Computed values

Formula	Space group	Method	Volume [Å³ per atom]
Sc4Mg3Al	R-3m	DFT (r2SCAN)	22.0
Cl6CrNaPb	P-31c	r²SCAN+U+rVV10	25.3